DFT results

Crystal, Symmetry, System, Functional, Remark, Result
tetragonal Mg4RhNi, I422, -, DFT-LDA, doubtful, DOS within ~0.2 eV of EF 0.478 states/eV per atom
Ru2PtGa3, -, "(010) film, about 13 Å thick ({110} on the underlying cubic axes), with Fe for the outermost Ru", rMS-RPBEl, doubtful, DOS within ~0.2 eV of EF 0.448 states/eV per atom
(10-10)-oriented trigonal Sr6Pt2Au surface, P-31m, 12.9 Å film, r2SCAN+rVV10, doubtful, DOS within ~0.2 eV of EF 0.492 states/eV per atom
(100)-oriented monoclinic Zr3Cr2N5 surface, C2/m, 4.4 Å film, HSE12s, -, DOS within ~0.2 eV of EF 0.199 states/eV per atom; spin polarisation near the Fermi level -78.87 %; maximum spin magnetic moment on a single atom 2.547 μ_B
(100)-oriented tetragonal NiNbGe2 surface, P4/nmm, 11.0 Å film, HSE06 hybrid DFT, -, DOS within ~0.2 eV of EF 0.278 states/eV per atom; spin polarisation near the Fermi level -0.28 %; maximum spin magnetic moment on a single atom 0.663 μ_B
(11-20)-oriented rhombohedral Nb2WTiC4 surface, R3m, 7.7 Å film, r2SCAN meta-GGA, -, DOS within ~0.2 eV of EF 0.448 states/eV per atom
(110)-oriented tetragonal Hf3RuPd2 surface, P4/mmm, 9.0 Å film, GGA-PBEsol, -, DOS within ~0.2 eV of EF 0.726 states/eV per atom
Ir5Rh, Amm2, "(110) surface, 6.9 Å film", HSE06 hybrid DFT, -, DOS within ~0.2 eV of EF 0.774 states/eV per atom